Simulation summary

crystal	system	method	remark	binding energy (positive if bound) relative to interstitial H 4.8 Å into the 4H-SiC (Fermi level at the VBM of 4H-SiC) [eV]	binding energy (positive if bound) relative to interstitial H 4.8 Å into the 4H-SiC (Fermi level at mid-gap of 4H-SiC) [eV]	binding energy (positive if bound) relative to interstitial H 4.8 Å into the 4H-SiC (Fermi level at the CBM of 4H-SiC) [eV]
a C dangling bond (backed by three Si) with added H near the interface of Al2O3 on 4H-SiC(0001)	1.1 Å into the 4H-SiC from interface 2, the C face, (000-1), of 4H-SiC against Al2O3	DFT-r2SCAN	one site in one model; a lower structure may be missing; the same calculation in HSE06 missed its lab check	2.84	3.77	1.28